[optB86b-vdW] TiTeSe (P3m1, #156): ρ_calc = 5.70 g/cm^3, energy relative to competing phases = 11 meV atom⁻¹, electronic DOS g(EF) = 0.46 per eV per atom; vs lab value: TiTeSe (CdI2 type, P-3m1): density 5.79 g/cm³ (X-ray diffraction)
[r2SCAN meta-GGA] ThLaN2 (P4/mmm, #123): formation enthalpy = -1.64 eV atom⁻¹
[r2SCAN meta-GGA] ScNaO2 (I41/amd, #141): formation enthalpy = -3.04 eV atom⁻¹
[r2SCAN meta-GGA] Rh5Ba2B4 (Fmmm, #69): formation enthalpy = -0.54 eV atom⁻¹